Computed values

Si7C6Ge (R3m), at 4 GPa by GFN1-xTB (tight binding) → DOS within ~0.4 eV of E_F 0.180 states/eV per atom
MnCoNi2 (Pmmm), +0.5% uniaxial strain along [001] by r²SCAN → DOS within ~0.4 eV of E_F 0.869 states/eV per atom, highest spin moment of any atom 3.380 μ_B
TaZrN2 (P-6) by TPSS → DOS within ~0.4 eV of E_F 0.355 states/eV per atom
Sn2S3Se (P-3m1) by GGA-PBE → DOS within ~0.4 eV of E_F 0.231 states/eV per atom
Cr2Nb2C3Si (P3m1), +1% biaxial strain in the (0001) plane by r²SCAN → DOS within ~0.4 eV of E_F 0.465 states/eV per atom, spin polarisation in the vicinity of the Fermi level 27.29 %, highest spin moment of any atom 2.175 μ_B
HfVO4 (P2_1/c), +1.6% uniaxial strain along [010] by GGA-PBE (remark: doubtful) → DOS within ~0.4 eV of E_F 0.415 states/eV per atom
Pb2CGe (P3m1) by vdW-DF → DOS within ~0.4 eV of E_F 0.427 states/eV per atom
Ti3Ru5RhAl3 (P4mm), +4.5% uniaxial strain along [100] by GGA-PBE → DOS within ~0.4 eV of E_F 0.466 states/eV per atom, elastic strain energy 23.18 meV/atom, applied uniaxial stress (σ > 0 for tension) 11.47 GPa
Hf2Ta (P3m1), on the lattice of Ti2Ta by GGA-PBEsol → DOS within ~0.4 eV of E_F 1.282 states/eV per atom
palladium diselenide (PdSe2) (Pa-3), -0.8% biaxial strain in the (111) plane by GGA-PBE → DOS within ~0.4 eV of E_F 0.565 states/eV per atom, elastic strain energy 0.985 meV/atom, ⟨σ_∥⟩ (tension positive) -0.867 GPa
Hf3Zr3Al6C10 (P3m1), +1.5% biaxial strain in the (11-20) plane by r²SCAN → DOS within ~0.4 eV of E_F 0.083 states/eV per atom, elastic strain energy 7.530 meV/atom, ⟨σ_∥⟩ (tension positive) 6.642 GPa
Si5GeSb8 (Pm), +3% uniaxial strain along [100] by GGA-PBEsol (remark: doubtful) → DOS within ~0.4 eV of E_F 0.318 states/eV per atom